r2SCAN+U gives FeBrF2 in Immm a net magnetic moment μ of 0.00 μ_B/atom. r²SCAN predicts that tetragonal F4 Pb1 in No. 88 has a net magnetic moment μ of 0.00 μ_B/atom.